Calculated properties

PBEsol+D3(BJ) predicts that Ag4Au2InSn (P3m1) ((1,1) superlattice) has a theoretical band gap Eg of 0.0 eV.